Simulation summary

alpha-lithium zinc phosphate by RPBE (remark: of the electrons alone, at long wavelengths) → refractive index 1.62, birefringence 0.0109